Simulation summary

r2SCAN+rVV10 predicts that RhSb7Te16F48 (P1) has a mass per unit volume of 5.04 g/cm³, an E_compound − E_competing phases of 126 meV per atom, an E_coh of 3.44 eV/atom and a DOS at the Fermi level of 0.00 per eV per atom.